Simulation summary

NaSbTe2 in Fd-3m, #227 by r2SCAN+rVV10 → lowest Γ-point optical vibrational wavenumber 39 cm^-1, maximum zone-center phonon frequency with LO-TO splitting 171 cm^-1
GdTaO4 in P2/c by r2SCAN meta-GGA → lowest Γ-point optical vibrational wavenumber 106 cm^-1
CaNdNiTaO6 in P-1, #2 by r2SCAN+U → lowest Γ-point optical vibrational wavenumber 83 cm^-1
Pt3Cu4Be16Ge in P-43m, #215 by r2SCAN meta-GGA → lowest Γ-point optical vibrational wavenumber 100 cm^-1, frequency of the highest optical mode at q = 0 neglecting LO–TO splitting 823 cm^-1